DFT results

With LAK, we obtain for Ta3Cu2 [P-3m1, No. 164] a cell volume per atom of 17.3 Å^3/atom.
With HISS, we obtain for VGeO4 [I-4, No. 82] (-3% uniaxial strain parallel to [001]) a cell volume per atom of 18.4 Å^3/atom.